First-principles data

Si-site Cl at the (101) twin boundary in NiSi (MnP structure type) (solute swapped for a Si atom 2.6 Å from the plane of the boundary, one per 1.01 nm² of boundary area) was studied in DFT (r2SCAN) (remark: not checked against measurements), where its segregation energy from a substitutional site in bulk NiSi (negative if bound) equals -0.18 eV.

Al substituting for Ni at the coincidence interface of Pnma NiSi(010) with two sheets of graphene (substituting for Ni 1.9 Å from the interface plane, one solute atom per 1.13 nm², matched at 4:21 surface cells, rotated by 12.6°, graphene strained by 2.4% and 1%) was studied in r2SCAN+rVV10 (remark: not checked against measurements; an idealized interface, with no sites tried inside the graphene), where its segregation energy from a substitutional site in bulk NiSi (negative if bound) equals -1.81 eV.